First-principles data

| formula | case | method | remark | bonded O–H distance [Å] | surface–adsorbate O–C bond length [Å] | d(H···O) of the donated H-bond [Å] |
|---|---|---|---|---|---|---|
| α-quartz SiO2(0001) with 9.7 geminal silanols per nm² | surface O atom (bonded to H, and to C of the adsorbate; donating an H bond to O; 1.0 Å above the adsorbate-free surface's top heavy atom) beside reacted HCHO (turned into CH3O2 (with OH from the slab, on Si)), coverage 0.70 per nm² | r²SCAN+rVV10 | other products may be lower | 0.98 | 1.38 | 1.81 |